Bi2 Cs1 S4 Tl1 (Pm) by r²SCAN+rVV10 => density 6.30 g/cm³, energy above competing phases 7 meV/atom, cohesive energy 3.28 eV/atom
Th2Pb (I4/mmm) by r²SCAN with the coupling to phonons => Sommerfeld coefficient γ in r2SCAN 6.85 mJ/(mol K²)